{"formula": "MoAs (molybdenum monoarsenide)", "sg": "No. 109", "xc": "LDA", "mass per unit volume [g/cm3]": 9.042, "mean distance to the closest neighbouring atom [angstrom]": 2.524, "cell length a [angstrom]": 3.311, "c-axis length [angstrom]": 11.45, "average of the 6 shortest interatomic distances from the Mo site [angstrom]": 2.528}
{"formula": "WAs2 (tungsten diarsenide)", "sg": "No. 12", "case": "uniaxial [100] strain of +3%", "xc": "GGA-PBE", "mean atomic volume [Å³/atom]": 17.6}
{"formula": "Ni3PtFe2Mn2", "sg": "No. 38", "xc": "WC", "remark": "doubtful: it includes the strain energy of another functional's geometry", "E_form [eV per atom]": -0.05}
{"formula": "CuInS", "sg": "No. 28", "xc": "rVV10", "E_form [eV per atom]": -0.19}
{"formula": "Zn3AsSb", "sg": "No. 221", "xc": "AM05", "E_form [eV per atom]": 0.44}
{"formula": "Ga3InP4", "sg": "P3m1", "xc": "PBE+D3(BJ)", "remark": "doubtful: it includes the strain energy of another functional's geometry", "E_form [eV per atom]": -0.34}
{"formula": "Sr2PNbTe6", "sg": "P-3m1", "xc": "MACE-MPA-0 (machine-learned potential)", "E_form [eV per atom]": -0.61}
{"formula": "In5GaAs6", "sg": "P-4m2", "case": "at 0.5 GPa", "xc": "r²SCAN", "mean atomic volume [Å³/atom]": 27.3}
{"formula": "Mn2ZnSe4", "sg": "No. 227", "xc": "LDA", "N(E) within ~0.4 eV of E_F [states/eV per atom]": 0.579, "spin polarization around the Fermi energy [%]": 21.17, "largest atomic spin magnetic moment [μ_B]": 3.476}
{"formula": "BiSbS3", "sg": "R3m", "xc": "PBE+D3(BJ)", "E_form [eV per atom]": -0.40}
{"formula": "PtVSe4", "sg": "No. 10", "xc": "PBE+D3(BJ)", "cell length a [angstrom]": 5.351, "cell length b [angstrom]": 3.571, "c-axis length [angstrom]": 6.292, "mass per unit volume [g/cm3]": 7.761, "mean distance to the closest neighbouring atom [angstrom]": 2.506, "β (conventional cell) [°]": 90.25}
{"formula": "PtPdAu6", "sg": "P4/mmm", "xc": "GGA-PBE", "E_form [eV per atom]": -0.02}
{"formula": "AlGa2PAs2", "sg": "No. 119", "case": "biaxial ε_∥ = -2.4%, (100) plane", "xc": "PBEsol+D3(BJ)", "mean atomic volume [Å³/atom]": 21.0}
{"formula": "Ce2BaSnO6", "sg": "R3", "case": "on the lattice of Ce2SnPbO6", "xc": "GGA-PBEsol", "mean distance to the closest neighbouring atom [angstrom]": 2.263, "average of the 6 shortest interatomic distances from the Ba site [angstrom]": 2.751}
{"formula": "PbBi2Ca", "sg": "No. 123", "xc": "WC", "remark": "doubtful", "mean Fermi velocity ⟨v_F⟩ [10⁵ m/s]": 6.820}
{"formula": "cubic rubidium sulfide", "case": "biaxial ε_∥ = -2%, (001) plane", "xc": "GGA-PBEsol", "remark": "without LO-TO splitting", "highest optical phonon frequency at Γ [cm-1]": 165}